formula  space group  system  theory  remark  result
LaAt3  -  Se substituting for At (2-fold site) in a sheet, 1 in 24  HSE06  doubtful: it includes the strain energy of another functional's geometry  energy of substitution 1.90 eV
V2SnO6  P-31m  (11-20) surface, 4.9 Å film  HSE06  -  calculated E_gap 2.41 eV
HgTe₄Zn₃(010) surface  Cm, No. 8  8.7 Å film  PBEsol  -  surface energy γ 0.27 J m-2
Al₂O₁₁Si₃Sn  P1, No. 1  -  SevenNet-l3i5+D3(BJ) (machine-learned potential)  doubtful: the cell and its end members may not have kept one structure  enthalpy of mixing ΔH_mix from the P-1 end members Al₂Si₄O₁₁ and Al₂Sn₄O₁₁ 49.43 meV atom⁻¹
Mo₃S₇TaTe  P3m1, No. 156  neutral sulfur vacancy defect (site 1 of 7), 36-atom cell, from the pure elements  HSE06  doubtful: it includes the strain energy of another functional's geometry  ΔEf 2.76 eV
S₄SnW  P-3m1, No. 164  selenium on the sulfur site (site 3 of 4), 1 in 24  r2SCAN+D3(BJ)  -  lattice parameter a 3.372 Å; c-axis length 24.69 Å; average distance from the impurity site to the 3 nearest atoms 2.572 Å; per-atom volume change ΔV/V0 0.602 %
NbNiSi(001) surface  Pnma, No. 62  3.5 Å film  SG4  -  workfunction 4.04 eV
In4Ga3P6As  R3m  Si substituting for P (site 1 of 6), 1 in 18  HSE06  doubtful  calculated maximum gap around the Fermi energy 1.081 eV
AuNi₂Zn  I-4m2, No. 119  -  BLYP  -  DOS near EF (about ±0.2 eV) 0.969 states/eV per atom; average electron speed at the Fermi level 2.601 10⁵ m/s
BiO₆Sb₂Y₆  Fmmm, No. 69  -  r²SCAN  -  mean bond length at the Sb site for 20-fold coordination 3.723 Å
potassium chromium disulfide  R3m, No. 160  zinc on the chromium site, 1 in 7  PBEsol+DMFT  -  max. long-lived d moment (PM state) 3.060 μB; max. d-shell μ_inst 3.284 μB
Pb5CdSe6  C2/m  (010) surface, 12.8 Å film  HSE06  -  calculated E_gap 1.64 eV